Crystal, Theory, C-H distance in the transition state (breaking bond) [Å], H-O distance in the transition state (forming bond) [Å], Magnitude of the transition state's imaginary frequency (rigid slab) [cm-1], Net Bader charge on the adsorbate in the transition state [e], Zero-point correction to the forward barrier [eV]
surface reaction CH3C(C)C(C)CH2* + O* ⟶ CH2C(C)C(C)CH2* + OH* on the Ru(0001) slab, rev-vdW-DF2, 1.44, 1.19, 1264, -1.66, -0.14